Calculations on FeIr4ZnGa2 (space group P4/mmm) with DFT (LDA) yield a density of states within about 0.4 eV of the Fermi level of 0.491 states/eV per atom, a spin polarisation near the Fermi level of -26.75 %, a shear modulus (Hill average) of 103.8 GPa, a Young's modulus (Hill average) of 276.0 GPa, an elastic constant C11 of 418.6 GPa and an elastic constant C12 of 169.5 GPa. With DFT (r2SCAN), we obtain for MnCrB₄ (space group P6/mmm) (2 + 2 superlattice) (remark: doubtful) a volume of 7.8 Å³/atom. Calculations on ordered MoAs₀.₅P₀.₅ (space group Pmm2) (1 + 1 superlattice) with DFT (PBEsol) yield an elastic Debye temperature of 521.5 K. With MS2, we obtain for Cd₄MgHgSe₄Te₂ (space group Pmm2) (1 + 1 superlattice) (remark: doubtful: it includes the strain energy of another functional's geometry) an energy of formation of -0.56 eV/atom. Calculations on Co2FeAl (space group Fm-3m) with DFT (r2SCAN) yield a volume of 11.3 Å³/atom. With N12, we obtain for Pd₂NiPtSi₂ (space group P2₁/m) (4 + 4 superlattice) a volume of 13.6 Å³/atom. Calculations on CaAu2Sn2 (space group C2/m) with r2SCAN+D3(BJ) yield a volume of 24.0 Å³/atom. Calculations on a sheet of Po3Bi2 (two layers, turned 180°, Po over a deeper Po) with r2SCAN+D3(BJ) yield a binding energy of the two layers of 0.379 J/m².